DFT results

| Formula | Space group | System | Theory | Remark | Result | measured |
|---|---|---|---|---|---|---|
| (010) ordered Sc0.25Al0.75N surface | Cm, #8 | 4.8 Å thin film | optB88-vdW | - | calculated direct band gap 2.059 eV | - |
| W2Ta2S3Te4Se | P3m1 | - | rVV10 | - | calculated electronic band gap 0.00 eV | - |
| ZrPt3Si4 | Pm | neutral Pt-on-Si antisite (site 4 of 4), 32-atom cell | DFT-r2SCAN | - | density of states within about 0.4 eV of the Fermi energy 0.373 states/eV per atom | - |
| rhombohedral boron nitride | - | 2D sheet, 3L | rev-vdW-DF2 | - | direction-averaged hole mass m_h (harmonic mean) 1.079 m₀ | - |
| Co2TiSnO6 | R3 | - | r²SCAN+rVV10 | doubtful: it includes the strain energy of another functional's geometry | enthalpy of mixing ΔH_mix from the R-3 end members CoTiO3 and CoSnO3 25.94 meV/atom | - |
| CdBe3S3Se | P3m1, #156 | As on the S site (As(S)) (site 1 of 3), substitution level 1/12 | DFT-PBEsol | - | energy of substitution 2.27 eV | - |
| (11-20) wurtzite zinc sulfide surface | P6_3mc, #186 | 7.7 Å thin film | DFT-PBE | - | ionization potential (IP) 6.22 eV | ZnS (phase not stated): ionisation energy = 7.5 eV (photothreshold) |
| HfZr2TiSi4 | Pm | neutral Si interstitial, 32-atom cell | DFT-r2SCAN | - | largest host-atom relaxation distance 0.431 Å | - |
| (001) rock-salt silicon carbide surface | Fm-3m, #225 | 8.1 Å thin film | PET-OMat-S (machine-learned potential) | - | surface formation energy 1.21 J m⁻² | SiC (phase not stated): mean surface energy = 2.8 J/m² (ceramic) |
| In2AlP2Sb | Imm2, #44 | - | MACE-MPA-0 (machine-learned potential) | - | G_VRH 26.94 GPa; polycrystalline Young's modulus (Hill) 70.63 GPa | - |
| HfZr5N6 | C2/m | - | r²SCAN+SOC | - | density of states within about 0.4 eV of the Fermi energy 0.293 states/eV per atom | - |
| aluminum arsenide | Cmc2_1, #36 | neutral As-site vacancy (V(As)), biaxial ε_∥ = -1% on (10-10), 32 atoms/cell | DFT-PBE | - | total magnetization of the cell 1 Bohr magnetons; max. atomic spin moment m_s 0.230 Bohr magnetons | - |